Within DFT-r2SCAN, an additional C atom in a-Ta75Si25 (in one cell, at the highest saddle of the easiest endless path, with nearby atoms Si 1.95, Ta 2.04, Ta 2.06, Ta 2.16, Ta 2.46 Å away, without zero-point energy) (remark: not checked against measurements; for H in metallic glasses such barriers are mostly above the measured ones; a learned potential made the glass) is found to have an activation energy of permeation per atom, from diamond of 1.20 eV and a diffusion activation energy of 2.77 eV.
an extra N atom in amorphous Ta75Si25 (in one cell, at the highest saddle of the easiest endless path, with nearby atoms Ta 1.96, Ta 1.97, Ta 2.05, Ta 2.08 Å away, without zero-point energy) was studied in RPBE on rescaled r²SCAN geometries (remark: not checked against measurements; for H in metallic glasses such barriers are mostly above the measured ones; a learned potential made the glass), where its permeability activation energy E_Φ per atom referenced to N2(g) equals -0.29 eV and its diffusion activation energy equals 2.13 eV.